PBEsol predicts that CoGeIrSc (space group F-43m, #216) has an average volume per atom of 14 Å3/atom.
LDA predicts that RuCo2Ni (space group Cm) (at 16 GPa) has a magnetization M of 0.4 μ_B/atom.
PBEsol+D3(BJ) predicts that COSe (space group R3m) has an E_form of -0.2 eV/atom.
PBEsol gives Fe2Co2Al3Si (space group P4/mmm) (-1% uniaxial strain along [001]) an average volume per atom of 11 Å3/atom.
SCAN gives As4Si3 (space group P-43m, #215) a computed E_g (direct) of 0.807 eV.
PET-OMat-S (machine-learned potential) gives CdMg4Pt3 (space group P4/mmm, #123) (remark: without LO-TO splitting) a highest Γ-point phonon frequency of 305 cm⁻¹.
r2SCAN gives F5Na (space group I41/amd, #141) (at a pressure of 10 GPa) a median optical excitation energy of 1.526 eV.
r²SCAN+D4 predicts that GaIn3P2Sb2 (space group Amm2, #38) has a computed E_gap of 0.0 eV.
PBEsol predicts that LaPdCuZn (space group R3m) (-0.5% biaxial strain in the (0001) plane) has an average volume per atom of 19 Å3/atom.
HSE06 predicts that uranium monoarsenide (UAs) (space group P63/mmc, #194) (initialized in the wurtzite phase) has a largest single-site spin moment (m_max) of 2.606 Bohr magnetons, an energy per atom referenced to the Pm-3m structure of 16.55 meV atom⁻¹, an average DOS within approximately ±0.2 eV of the Fermi level of 0.158 states/eV per atom and a degree of spin polarisation around E_F of 46.34 %. Experimentally, UAs (phase not stated) has an ordered moment of 1.93 μB (for U, 78 K, neutron diffraction).
PET-OMAD-S (machine-learned potential) gives Ca4NiO6 (space group R-3c, #167) a B_0 of 118 GPa.
PBEsol gives Bi2MgO4 (space group C2/m, #12) (at a pressure of 3 GPa) a computed E_gap of 1.5 eV.
vdW-DF-cx predicts that Se2SnTe2Zr (space group Cm, #8) (remark: doubtful: it includes the strain energy of another functional's geometry) has an E_form of -0.7 eV/atom.
PBEsol gives Al4AsN3 (space group Cm, #8) an E_form of -0.9 eV/atom.
HSE06 predicts that As2BiY3 (space group P-3m1, #164) (P3m1-type order, 33% pairs of dissimilar atoms) (remark: doubtful: it includes the strain energy of another functional's geometry) has an E_form of -1.6 eV/atom.
HSE03 predicts that CFe2LaSi2Y (space group Cm, #8) (-1.2% [010] uniaxial strain) has an average volume per atom of 16 Å3/atom.